HISS+SOC run on (100)-oriented Ca₂CdAsBi surface (Cmc2₁, #36), film 4.5 angstroms in thickness finished: electron affinity (EA) = 3.3 eV
GGA-PBEsol run on MgRh₃In₂ (P3̄m1, #164), Pb dopant on an In site (Pb(In)), substituted fraction x = 1/12 finished: ΔE_sub = 0.8 eV
r²SCAN run on Ba2AuO2I (R-3m), (11-20) surface, 10.8 Å film finished: surface energy σ = 0.4 J/m^2
r²SCAN run on (010)-oriented VO₂ surface (P1̄, #2), film 10.0 angstroms in thickness finished: net magnetic moment μ = 0.3 μB per atom
HSE06 run on chalcopyrite CdGeAs₂, Zn dopant on a Cd site (Zn(Cd)), substituted fraction x = 1/10 finished: theoretical maximum gap around the Fermi energy = 0.480 eV, theoretical E_gap (HOMO-LUMO) = 0.480 eV; vs measured: undoped CdGeAs2 (I-42d): band gap 0.53 eV
r²SCAN run on ordered Ga₂Se₂Te₀.₅S₀.₅ (Pmm2, #25) finished: volume per atom = 28 A^3/atom
r²SCAN+rVV10+SOC run on Au2Ag8In (C2/m) (remark: doubtful: it includes the strain energy of another functional's geometry) finished: E_f = -0.1 eV per atom
PET-OMat-S (machine-learned potential) run on NiCu2Sn4 (C2/m) finished: lowest zone-centre optic mode frequency (negative when imaginary) = 51.97 cm⁻¹
PBEsol+SOC run on CuAl2-type FeSn₂, Nb dopant on a Fe site (Nb(Fe)), 25% Nb doping (remark: not the ground state) finished: electronic density of states near the Fermi level (within about 0.4 eV) = 0.710 states/eV per atom, total spin magnetic moment of the cell = 4.723 μB, maximum atom-resolved spin moment = 2.099 μB, largest orbital moment magnitude on any atom = 0.085 μB
r²SCAN run on V4W5 (C2/m), (010) surface, 8.6 Å film finished: ⟨d_NN⟩ = 2.596 angstrom, geometric slab thickness excluding atomic radii = 6.426 angstrom, shortest nearest-neighbor distance = 2.578 angstrom
LDA run on BaIn₂O₄ (Fd3̄m, #227) (remark: doubtful: it includes the strain energy of another functional's geometry) finished: E_f = -2.1 eV per atom
r²SCAN run on (010)-oriented SrAgCrTe₃ surface (P2₁/m, #11), film 4.2 angstroms in thickness finished: net magnetic moment μ = 0.5 μB per atom
r²SCAN+D3(BJ) run on (100)-oriented ordered Mg₀.₂₅Cd₀.₂₅Zn₀.₅O surface (I4̄m2, #119), film 6.6 angstroms in thickness finished: electron affinity (EA) = 3.6 eV
GGA-PBEsol run on Sc₄Rh₂CoZn (R3̄m, #166) finished: electronic density of states near the Fermi level (within about 0.4 eV) = 0.547 states/eV per atom
PET-MAD-S 1.6 (machine-learned potential) run on Bi2Te3-type In₂Te₃ (R3̄m, #166), Sb dopant on an In site (Sb(In)), substituted fraction x = 1/14 (remark: doubtful: it includes the strain energy of another functional's geometry) finished: ΔE_sub = 0.2 eV
optB88-vdW run on Zr3CoNi2Al3, (10-10) film, about 12 Å thick (on the ordered crystal's own axes), with Fe for the outermost Ni finished: electronic density of states near the Fermi level (within about 0.2 eV) = 0.965 states/eV per atom, maximum atom-resolved spin moment = 0.001 μB